Simulation summary

r2SCAN gives Fe5Co6Ge (space group Immm) an energy released in the reaction with solid sulfur of 0.85 eV per S atom and a first-step sulfur uptake by weight of starting material of 36.4 %.